| Compound | Case | Method | Remark | O 1s XPS binding energy shift (initial-state approximation) referenced to the mean of all O sites in the defect-free film [eV] | ΔEB(O 1s, initial state) with respect to the same site in the defect-free cell [eV] |
|---|---|---|---|---|---|
| amorphous oxide of In and Ga in the atomic ratio 2:1 | O atom (bonded to 2 In and 1 Ga; 3.35 Å from the defect) at an O vacancy holding one H (charge +1; as H on metal; the missing O was bonded to 4 In; nearest metals In at 2.2 Å, In at 2.2 Å, In at 2.4 Å, In at 2.6 Å and In at 3.6 Å) | r²SCAN | not checked against measurements; a learned potential made the glass; without the cell's charged background, about 0.2 eV higher per unit of positive charge; with the core hole its sign may differ | -0.06 | 0.20 |
| amorphous multicomponent oxide with In, Ga and Zn cations in a mole ratio of 2:1:3 | O atom (neighbours Zn at 2.03 Å (which has 4 O), In at 2.10 Å (5 O), Zn at 2.17 Å (5 O), In at 2.17 Å (6 O); 3.36 Å from the defect) at an O vacancy (charge 0; the missing O was bonded to 2 In and 2 Zn; nearest metals Zn at 1.4 Å, In at 1.8 Å, Zn at 1.9 Å, In at 2.5 Å and In at 3.5 Å) | r²SCAN | not checked against measurements; a learned potential made the glass; with the core hole its sign may differ | -0.24 | -0.23 |